According to GGA-PBEsol, Ga2AlP2Sb (Imm2) (-0.75% biaxial strain in the (001) plane) has a volume of 23 Å³ per atom. According to PBE+D4, MgZn4Se3Te2 (R3m) has a mean electron mass of 0.12 electron masses. At the LDA level, CaLi9Co2 (P6/mmm) shows a density of states within about 0.4 eV of the Fermi level of 0.813 states/eV per atom, a spin polarisation near the Fermi level of -38.57 % and a largest spin moment on one atom of 1.135 μB. At the GGA-PBE level, calcium sulphate (F-43m) (uniaxially strained by +2% along [111], zero transverse strain) shows an energy relative to the unstrained cell of 1.351 meV/atom and a uniaxial stress, positive in tension of 1.140 GPa. At the TPSS level, ordered W0.75Mo0.25O3 (P4mm) (remark: doubtful: it includes the strain energy of another functional's geometry) shows an energy of formation of -2.0 eV per atom. At the r²SCAN level, K6Si2O7 (P2_1/c) (+1.6% uniaxial strain parallel to [010]) (remark: doubtful) shows a hole mass (harmonic mean over directions) of 7.942 m_e. According to GGA-PBEsol, HfGeTi2O8 (P2) has a volume of 12 Å³ per atom. According to GGA-PBEsol, Ba3ZrTi2O9 (P4/mmm) (shear strain of +1.5% between the [100] and [001] directions) has a mean distance to the nearest neighbour of 2.152 Å, a shortest distance from Ti to its first shell of neighbours of 1.936 Å and a longest distance from Ti to its first shell of neighbours of 2.029 Å.